Crystal	Symmetry	System	expt.	Functional	E_vac − E_VBM [eV]
HgS	Pmmn	(100) surface, 4.2 Å film	HgS (phase not stated): ionisation energy = 5.9 eV (photoelectric threshold)	SCAN+rVV10	6.1
(11-20) LiNaO2 surface	#194	film thickness 8.2 Å	-	r2SCAN+D4	3.9
HfO2	Pmn21	(100) surface, 3.4 Å film	-	DFT-r2SCAN	7.6
(110) Cl2IRbSn surface	#2	film thickness 4.6 Å	-	HLE16	7.3
CaAg2S2	P-3m1	(11-20) surface, 10.3 Å film	-	HISS	5.6
(010) As4In5P surface	#44	film thickness 10.7 Å	-	DFT-r2SCAN	5.1
(11-20) Cd2Se3Zn surface	#156	film thickness 6.3 Å	-	HISS	6.5
(010) La2NiO6Pt surface	#14	film thickness 11.3 Å	-	DFT-PBEsol	5.0